First-principles data

molybdenum phosphide (space group P63/mmc, no. 194), relaxed from the NiAs structure type; WC (remark: doubtful: it includes the strain energy of another functional's geometry); energy per atom referenced to the WC-type structure 54.90 meV atom⁻¹
niobium nitride (space group P63mc, no. 186); PET-OMAD-S (machine-learned potential); energy per atom referenced to the WC-type structure 471.3 meV atom⁻¹
vanadium nitride (space group P63mc, no. 186); CHGNet 0.3.0 (machine-learned potential) (remark: doubtful: it relaxed to a cell whose proportions differ from the given one's by over 8%); energy per atom referenced to the WC-type structure 217.7 meV atom⁻¹
zinc blende tungsten carbide; PET-OMAD-S (machine-learned potential); energy per atom referenced to the WC-type structure 776.8 meV atom⁻¹